Calculated properties

Co₃CuAl₄ (space group P4/mmm), +1.2% uniaxial strain along [100] by OFR2 → density of states within about 0.2 eV of the Fermi energy 0.403 states/eV per atom
RhPd₄Zn₅ (space group P4/mmm), +3% uniaxial strain along [001] by vdW-DF2 → density of states within about 0.2 eV of the Fermi energy 0.391 states/eV per atom, ΔE vs. the undeformed cell 2.512 meV atom⁻¹, uniaxial tensile stress (negative in compression) 1.103 GPa